Simulation summary

Within r²SCAN+rVV10, an antipolar o-HfO2 (100) film (Pbca, freestanding, 6 cation layers thick) (indexed with a = 10.0 Å, b = 5.2 Å, c = 5.0 Å, 1 × (O → NH) per 26 Å² on each surface) (remark: the same calculation in HSE06 missed its lab check; sensitive to the arrangement of H; the k-mesh can miss a band edge) is found to have an ionisation energy (from the bulk band edge, mean of both faces) of 7.12 eV.
Within one-shot HSE06 on r²SCAN+rVV10 orbitals and geometries, a t-Hf0.5Zr0.5O2 (112) slab in vacuum (P42/nmc, 8 cation layers) (orientation given in the axes of a 3.6 × 3.6 × 5.2 Å cell, Hf planes alternating with Zr planes, 1 H2O per surface, in-plane cell area 37 Å²) (remark: not checked against measurements; it may have no barrier to the lower form; sensitive to the arrangement of H; only metastable; the k-mesh can miss a band edge) is found to have an ionisation energy (face with the higher vacuum level) of 8.34 eV, an ionisation energy (face with the lower vacuum level) of 8.12 eV, an electron affinity (face with the higher vacuum level) of 2.64 eV, an electron affinity (face with the lower vacuum level) of 2.42 eV and a theoretical band gap (counting any surface states) of 5.70 eV.